At the LDA level, polar orthorhombic (Pca21) Hf0.5Zr0.5O2 with uncompensated vacancies on 1.56% of the O sites ((111) film at +2% biaxial strain, one quasi-random Hf16Zr16O63 cell, uniform polarization reversal through the tetragonal structure) (remark: the same calculation in r2SCAN+rVV10 missed its lab check; real films switch at far lower fields) shows an intrinsic coercive field from the path's steepest slope (forward) of 12.5 MV/cm and an intrinsic coercive field from the path's steepest slope (backward) of 10.5 MV/cm.
According to PBEsol, polar orthorhombic (Pca21) Hf0.5Zr0.5O2 with Sr on 3.12% of the cation sites and compensating vacancies on 1.56% of the O sites ((111) film at 0% biaxial strain, one quasi-random Zr16Hf15SrO63 cell, uniform polarization reversal with the polar and spacer layers swapping roles) (remark: the same calculation in r2SCAN+rVV10 missed its lab check; real films switch at far lower fields) has an intrinsic coercive field from the path's steepest slope (forward) of 10.9 MV/cm and an intrinsic coercive field from the path's steepest slope (backward) of 9.9 MV/cm.
According to LDA, As-doped wurtzite AlN (4.17% anion substitution) (stress: 0, cell: Al₄₈N₄₆As₂, polarization switching: homogeneous, path: via layered hexagonal) (remark: the same calculation in r2SCAN+rVV10 missed its lab check; real films switch at far lower fields) has an intrinsic coercive field from the path's steepest slope (forward) of 40.2 MV/cm and an intrinsic coercive field from the path's steepest slope (backward) of 40.2 MV/cm.
According to PBEsol, polar orthorhombic HfO₂ (space group Pca2_1) with 6.25% of the cations replaced by Sr and 12.5% by Nb (no applied stress, one quasirandom Hf₂₆Nb₄Sr₂O₆₄ supercell, single-domain homogeneous reversal, Pbcm-mediated, O crossing from one side of the cation planes to the other) (remark: the same calculation in r2SCAN+rVV10 missed its lab check; real films switch at far lower fields) has an intrinsic coercive field from the path's steepest slope (forward) of 15.5 MV/cm and an intrinsic coercive field from the path's steepest slope (backward) of 17.1 MV/cm.
At the PBEsol level, wurtzite AlN with Zn on 8.33% of the cation sites and Ti on 8.33% of the cation sites ((0001) film at -3% biaxial strain, one quasi-random Al40Zn4Ti4N48 cell, uniform polarization reversal through the layered hexagonal structure) (remark: the same calculation in r2SCAN+rVV10 missed its lab check; real films switch at far lower fields) shows an intrinsic coercive field from the path's steepest slope (forward) of 43.4 MV/cm and an intrinsic coercive field from the path's steepest slope (backward) of 43.0 MV/cm.
According to PBEsol, polar orthorhombic (Pca21) Hf0.75Zr0.25O2 with Gd on 6.25% of the cation sites and compensating vacancies on 1.56% of the O sites (stress-free, one quasi-random Hf23Zr7Gd2O63 cell, uniform polarization reversal through the tetragonal structure) (remark: the same calculation in r2SCAN+rVV10 missed its lab check; the tetragonal structure is distorted; real films switch at far lower fields) has an intrinsic coercive field from the path's steepest slope (forward) of 13.5 MV/cm and an intrinsic coercive field from the path's steepest slope (backward) of 9.5 MV/cm.
According to r2SCAN+rVV10, wz-Al₀.₇₅Sc₀.₂₅N:Mg,Zr with 8.33% Mg and 8.33% Zr as percentages of all cation sites (stress-free, one Al₂₈Sc₁₂Zr₄Mg₄N₄₈ SQS, homogeneous ferroelectric reversal along the path through the layered-hexagonal nonpolar reference) (remark: this method missed its lab check; real films switch at far lower fields) has an intrinsic coercive field from the path's steepest slope (forward) of 9.3 MV/cm and an intrinsic coercive field from the path's steepest slope (backward) of 8.1 MV/cm.
According to LDA, Gd,F-codoped polar orthorhombic HfO₂ (Pca2₁) with Gd on 6.25% of cation sites and F on 3.12% of anion sites (σ = 0, Hf₃₀Gd₂O₆₂F₂ SQS (one configuration), homogeneous P reversal through P4_2/nmc) (remark: the same calculation in r2SCAN+rVV10 missed its lab check; the tetragonal structure is distorted; real films switch at far lower fields) has an intrinsic coercive field from the path's steepest slope (forward) of 16.6 MV/cm and an intrinsic coercive field from the path's steepest slope (backward) of 17.2 MV/cm.